Computed values

Q: What does HSE06 ΔSCF on r²SCAN geometries give for a zirconium self-interstitial (Zr_{i}) in monoclinic ZrO2 (charge +4, atom: Zr with 7 O at 1.98 to 2.47 Å and 1 Zr at 2.69 Å, part of the defect) (remark: such values missed their lab check, which had only other elements)?
A: The core-level Zr 3d binding-energy shift (relative to the perfect crystal) is 0.45 eV.